| Formula | Symmetry | Case | Method | Onset of the high-absorption region (α ≥ 10/μm) [eV] | Optical reflectance for 589 nm light [%] | Refractive index at 589 nm | Imaginary refractive index (589 nm) | Refractive index at 193 nm | Imaginary refractive index (193 nm) | experiment |
|---|---|---|---|---|---|---|---|---|---|---|
| potassium cyanide | Cc, no. 9 | at 1.5 GPa | mTASK | 8.349 | 3.176 | 1.434 | 0.000 | 1.562 | 0.000 | KCN (Fm-3m) at ambient pressure: refractive index 1.41 (single crystal, at 589 nm, 298 K) |
| LuAlB2O6 | R-3 | +2.4% biaxial strain in the (0001) plane | DFT (r2SCAN) | 6.780 | 8.230 | 1.805 | 0.000 | 2.224 | 0.028 | - |
| CdMg3Se4 | Pmm2 | - | HSE03 | 3.803 | 15.65 | 2.309 | 0.000 | 2.211 | 1.832 | - |
| PbLa<sub>2</sub>I<sub>2</sub> | R-3m, no. 166 | +1% biaxial strain in the (001) plane | evGW0@r²SCAN | 1.164 | 29.08 | 2.719 | 1.227 | 1.604 | 1.688 | - |
| Ca<sub>4</sub>TeSF<sub>4</sub> | Cmmm, no. 65 | +1.2% uniaxial strain along [010] | DFT (r2SCAN) | 3.634 | 13.70 | 2.175 | 0.000 | 1.770 | 1.857 | - |
| orthorhombic perovskite yttrium scandate | - | -3% uniaxial strain along [001], other dimensions held | DFT (r2SCAN) | 5.506 | 12.94 | 2.123 | 0.000 | 2.883 | 0.855 | - |
| H4GeNCl3 | R3 | - | Hartree-Fock | 9.477 | 4.629 | 1.548 | 0.000 | 1.651 | 0.000 | - |
| tricalcium tungstate | P2<sub>1</sub>/c, no. 14 | +2.4% uniaxial strain along [100], other dimensions held | hybrid DFT (HSE06) | 4.990 | 11.92 | 2.055 | 0.000 | 1.644 | 1.536 | - |